DFT results

- orthorhombic HfInCuS3 (Cmcm): r²SCAN bulk modulus K 43 GPa
- orthorhombic IrNi2Mg (Cmmm): r²SCAN bulk modulus K 196 GPa